{"formula": "Ni segregated at the Σ5 (310)[001] symmetric tilt grain boundary in fcc Cu", "case": "solute concentration at the boundary of 1 atom/0.81 nm²", "xc": "RPBE", "remark": "the same calculation in r2SCAN missed its lab check", "ΔE_seg for the most stable segregation site, bulk Cu substitutional reference (negative = attractive) [eV]": 0.00}
{"formula": "Zn at the Cu(111)/TaN(0001) coincidence interface with Ta-terminated WC-type TaN", "case": "A = 0.66 nm² per solute, coincidence lattice of 4:3 surface meshes, azimuthal rotation 30°, TaN strained by -0.6% and -0.6%", "xc": "DFT-PBEsol", "remark": "not checked against measurements; an idealized interface, with no sites tried inside the TaN", "ΔE_seg for the most stable segregation site, bulk Cu substitutional reference (negative = attractive) [eV]": -0.03}